Simulation summary

Bi4Sb2SeTe8, Si substituting for Sb in a sheet, 1 in 4 | HSE06 | workfunction: 5.01 eV
HfNi2Si [Pmma], (001) slab, 6.0 Å thick film | vdW-DF-cx | workfunction: 3.68 eV
Al2Ni2Zn [P-3m1], (0001) slab, 9.7 Å thick film | r2SCAN | workfunction: 4.39 eV
double perovskite CoFeLa2O6 [R-3], (11-20) slab, 10.9 Å thick film | PBEsol | workfunction: 4.68 eV
CScSnZr [P-6m2], (11-20) slab, 5.0 Å thick film | r2SCAN | workfunction: 3.23 eV
Ag8Au2Zn, thin (001)-oriented layer, ~12 Å thick, indexed on the ordered crystal's axes, outermost Ag replaced by Cd | rMS-RPBEl | workfunction: 3.91 eV
AsRhV [Pnma], (100) slab, 6.0 Å thick film | PBEsol | workfunction: 4.44 eV
AuNiPd2 [P4/mmm], (110) slab, 5.9 Å thick film | GAM | workfunction: 4.84 eV
Fe5GaTi4 [P4/mmm], (101) slab, 5.7 Å thick film | r2SCAN+rVV10 (remark: doubtful) | workfunction: 3.78 eV
Au2CuSr [R-3m], (10-10) slab, 10.2 Å thick film | r2SCAN+SOC | workfunction: 3.58 eV
AuV8 [I4/mmm], (110) slab, 12.5 Å thick film | PBEsol | workfunction: 4.75 eV
Al5Co4Ir [Cmmm], (100) slab, 8.1 Å thick film | HISS (remark: doubtful) | workfunction: 4.73 eV
Ag8Al [I4/mmm], (100) slab, 17.1 Å thick film | r2SCAN | workfunction: 4.11 eV
InRu4Sc5 [P4/mmm], (101) slab, 12.6 Å thick film | HSE06 | workfunction: 3.62 eV
Fe3SiY2 [P63/mmc], (10-10) slab, 4.4 Å thick film | HSE06 | workfunction: 2.70 eV
Fe4Ni3Pd2Pt [P4mm], (110) slab, 3.7 Å thick film | PBEsol | workfunction: 4.89 eV